Formula & Space group & Case & Functional & Result \\
\hline
B3N2P & I-4m2 & - & r2SCAN meta-GGA & mean electron mass 0.43 m_e \\
Mg2YPd2 & I4/mmm & with the lattice vectors of Mg2YNi2 & HSE06 hybrid DFT & lowest optical phonon at the zone centre (negative if imaginary) 105.1 cm⁻¹ \\